Calculated properties

* gaseous Co(OMe)2, name: dimethoxocobalt: binary-encounter-Bethe (BEB) theory on G0W0 levels//ωB97X-D3(BJ) (remark: not checked against measurements) k_ion (Maxwellian electrons, k_BT = 2 eV) 3.1e-16 m³/s, k_ion (Maxwellian electrons, k_BT = 3 eV) 2.5e-15 m³/s, k_ion (Maxwellian electrons, k_BT = 5 eV) 1.6e-14 m³/s, k_ion (Maxwellian electrons, k_BT = 10 eV) 8.6e-14 m³/s
* gaseous HfCp2Cl2, name: dichlorobis(cyclopentadienyl)hafnium: binary-encounter-Bethe (BEB) theory on G0W0 levels//ωB97X-D3(BJ) (remark: not checked against measurements) k_ion (Maxwellian electrons, k_BT = 2 eV) 1.2e-15 m³/s, k_ion (Maxwellian electrons, k_BT = 3 eV) 9e-15 m³/s, k_ion (Maxwellian electrons, k_BT = 5 eV) 5.4e-14 m³/s, k_ion (Maxwellian electrons, k_BT = 10 eV) 2.6e-13 m³/s
* gaseous GaCl2(OMe), name: dichloro(methoxo)gallium: binary-encounter-Bethe (BEB) theory on G0W0 levels//ωB97X-D3(BJ) (remark: not checked against measurements) k_ion (Maxwellian electrons, k_BT = 2 eV) 2e-16 m³/s, k_ion (Maxwellian electrons, k_BT = 3 eV) 2.1e-15 m³/s, k_ion (Maxwellian electrons, k_BT = 5 eV) 1.6e-14 m³/s, k_ion (Maxwellian electrons, k_BT = 10 eV) 8.9e-14 m³/s
* gaseous AlH(iPr), name: hydrido(isopropyl)aluminium: binary-encounter-Bethe (BEB) theory on G0W0 levels//ωB97X-D3(BJ) (remark: not checked against measurements) k_ion (Maxwellian electrons, k_BT = 2 eV) 7.5e-16 m³/s, k_ion (Maxwellian electrons, k_BT = 3 eV) 4.5e-15 m³/s, k_ion (Maxwellian electrons, k_BT = 5 eV) 2.4e-14 m³/s, k_ion (Maxwellian electrons, k_BT = 10 eV) 1.1e-13 m³/s
* gaseous SiCl4, name: silicon tetrachloride: binary-encounter-Bethe (BEB) theory on G0W0 levels//ωB97X-D3(BJ) (remark: not checked against measurements) k_ion (Maxwellian electrons, k_BT = 2 eV) 1.9e-16 m³/s, k_ion (Maxwellian electrons, k_BT = 3 eV) 2.2e-15 m³/s, k_ion (Maxwellian electrons, k_BT = 5 eV) 1.8e-14 m³/s, k_ion (Maxwellian electrons, k_BT = 10 eV) 1e-13 m³/s
* gaseous RuHF3, name: trifluorohydridoruthenium: binary-encounter-Bethe (BEB) theory on G0W0 levels//ωB97X-D3(BJ) (remark: not checked against measurements; a ground state's spin is unsure) k_ion (Maxwellian electrons, k_BT = 2 eV) 8.6e-17 m³/s, k_ion (Maxwellian electrons, k_BT = 3 eV) 9e-16 m³/s, k_ion (Maxwellian electrons, k_BT = 5 eV) 7.4e-15 m³/s, k_ion (Maxwellian electrons, k_BT = 10 eV) 4.7e-14 m³/s
* gaseous GaMe2(OH2), name: aquadimethylgallium: binary-encounter-Bethe (BEB) theory on G0W0 levels//ωB97X-D3(BJ) (remark: not checked against measurements) k_ion (Maxwellian electrons, k_BT = 2 eV) 1e-15 m³/s, k_ion (Maxwellian electrons, k_BT = 3 eV) 5e-15 m³/s, k_ion (Maxwellian electrons, k_BT = 5 eV) 2.4e-14 m³/s, k_ion (Maxwellian electrons, k_BT = 10 eV) 1e-13 m³/s
* gaseous TiCl(NH2), name: amidochlorotitanium: binary-encounter-Bethe (BEB) theory on G0W0 levels//ωB97X-D3(BJ) (remark: not checked against measurements) k_ion (Maxwellian electrons, k_BT = 2 eV) 5.6e-16 m³/s, k_ion (Maxwellian electrons, k_BT = 3 eV) 3.7e-15 m³/s, k_ion (Maxwellian electrons, k_BT = 5 eV) 2e-14 m³/s, k_ion (Maxwellian electrons, k_BT = 10 eV) 8.8e-14 m³/s
* gaseous Co(acac)(C2H4), name: (acetylacetonato)(ethylene)cobalt: binary-encounter-Bethe (BEB) theory on Hartree-Fock orbitals with an ωB97M-V threshold (remark: not checked against measurements) k_ion (Maxwellian electrons, k_BT = 2 eV) 6.7e-16 m³/s, k_ion (Maxwellian electrons, k_BT = 3 eV) 4.3e-15 m³/s, k_ion (Maxwellian electrons, k_BT = 5 eV) 2.5e-14 m³/s, k_ion (Maxwellian electrons, k_BT = 10 eV) 1.3e-13 m³/s
* gaseous W(O)H2, name: dihydridooxotungsten: binary-encounter-Bethe (BEB) theory on G0W0 levels//ωB97X-D3(BJ) (remark: not checked against measurements) k_ion (Maxwellian electrons, k_BT = 2 eV) 2.4e-16 m³/s, k_ion (Maxwellian electrons, k_BT = 3 eV) 1.9e-15 m³/s, k_ion (Maxwellian electrons, k_BT = 5 eV) 1.2e-14 m³/s, k_ion (Maxwellian electrons, k_BT = 10 eV) 5.9e-14 m³/s
* gaseous OPh, name: phenoxyl radical: binary-encounter-Bethe (BEB) theory on G0W0 levels//ωB97X-D3(BJ) (remark: not checked against measurements) k_ion (Maxwellian electrons, k_BT = 2 eV) 3.7e-16 m³/s, k_ion (Maxwellian electrons, k_BT = 3 eV) 2.8e-15 m³/s, k_ion (Maxwellian electrons, k_BT = 5 eV) 1.8e-14 m³/s, k_ion (Maxwellian electrons, k_BT = 10 eV) 9.7e-14 m³/s
* gaseous GaMe2(OEt), name: ethoxodimethylgallium: binary-encounter-Bethe (BEB) theory on G0W0 levels//ωB97X-D3(BJ) (remark: not checked against measurements) k_ion (Maxwellian electrons, k_BT = 2 eV) 3.4e-16 m³/s, k_ion (Maxwellian electrons, k_BT = 3 eV) 3e-15 m³/s, k_ion (Maxwellian electrons, k_BT = 5 eV) 2.1e-14 m³/s, k_ion (Maxwellian electrons, k_BT = 10 eV) 1.1e-13 m³/s